Computed values

Cu1 Mn1 P2 S6 (space group C2, monoclinic) by HSE → calculated VBM–CBM gap 1.0 eV
Al2 Cu4 La3 (space group C2/m, monoclinic) by r²SCAN → R at λ = 450 nm 52 %, R at λ = 550 nm 61 %, R at λ = 633 nm 64 %, R at λ = 650 nm 65 %
Cu1 O7 Pr4 (space group C2/m, monoclinic) by r²SCAN → energy separation to the next valence band of the same spin 0.77 eV
In1 Pt12 Sn3 (space group P4/mmm, tetragonal) by r²SCAN → principal EFG component V$_{zz}$ at the In site 0.40 ×10²¹ V/m², η$_Q$(In) 0.00, magnitude of C$_Q$(In) 7.45 MHz, highest In NQR frequency 1.24 MHz
YZrAg4 (space group P4/mmm) by r²SCAN → average Bader charge of Y 1.65 e, average Bader charge of Zr 1.51 e, average Bader charge of Ag -0.79 e
LaPd4In8 (space group I4/mmm) by r²SCAN → electron occupation of the 5s subshell per indium atom 1.0, occupied In 5s band center relative to the Fermi level -6.04 eV, electron occupation of the 5p subshell per indium atom 2.0, occupied In 5p band center relative to the Fermi level -3.57 eV
ScMgPtAg (space group F-43m) by r²SCAN → Im ε$_{inter}$ at ħω = 3 eV 7.9, Im ε$_{inter}$ at ħω = 5 eV 6.3
Cd1 Ce2 Na3 S6 (space group C2/m, monoclinic) by r²SCAN → calculated VBM–CBM gap 0.0 eV